{"formula": "ZrCu2Si2", "sg": "I4/mmm, #139", "xc": "DFT-r2SCAN", "net moment [μB per atom]": 0.00}
{"formula": "LaMn4Si2", "sg": "Cmmm", "xc": "DFT-r2SCAN", "net moment [μB per atom]": 0.00}
{"formula": "CaAg2S2", "sg": "P-3m1, #164", "xc": "DFT-r2SCAN", "net moment [μB per atom]": 0.00}
{"formula": "Rh4SnSb3", "sg": "Pm", "xc": "r2SCAN+rVV10", "net moment [μB per atom]": 0.00}
{"formula": "V3BO6", "sg": "Pnma", "xc": "r2SCAN+U", "net moment [μB per atom]": 0.60}
{"formula": "YScS2", "sg": "R-3m, #166", "xc": "DFT-r2SCAN", "net moment [μB per atom]": 0.00}
{"formula": "W3MoSe8", "sg": "P-6m2", "xc": "r2SCAN+D4", "net moment [μB per atom]": 0.00}
{"formula": "Cu2CdGeSe2S2", "sg": "C2, #5", "xc": "DFT-HSE06", "net moment [μB per atom]": 0.00}